DFT results

ordered Mg0.2Cd0.8Te (space group I-4m2), -1% equibiaxial strain in (001) by HSE → theoretical VBM–CBM gap 1.80 eV
InScAl3N5 (space group R3m), on the lattice of InGaAl3N5 by MN15-L → theoretical VBM–CBM gap 1.88 eV